PBEsol, with HSE06's band energies predicts that tetragonal ordered Ga₀.₇₅Al₀.₂₅P in I-42m (carriers: electrons) has a μ_e (best axis, full e–ph matrix elements) of 300 cm²/Vs, a μ_n in the basal plane of a hexagonal, trigonal or tetragonal structure of 250 cm²/Vs, an electron mobility along the c axis of a tetragonal, trigonal or hexagonal crystal of 300 cm²/Vs, an electron weighted mobility μ_w (mobility × DOS mass^(3/2)) of 400 cm²/Vs, an electron transport relaxation time τ_e of 61 fs and a thermopower magnitude at an electron density of 10¹⁸ cm⁻³ from the same model of 470 μV/K.